At the HSE06 ΔSCF on r²SCAN+rVV10 geometries level, an N atom (bonded to 2 H and N, and to Si of the surface; donating 2 H bonds to N) of intact adsorbed N2H4 on bare β-Si3N4(0001) (coverage 0.67 per nm²) (remark: its lab check passed, but had no case like this; the surface is metastable, as it has a lower form) shows a N 1s binding energy (referenced to the vacuum level of the adsorbate-free surface, calibrated to one measured line) of 406.90 eV and a N 1s chemical shift referenced to the substrate's own N 1s line of 4.24 eV.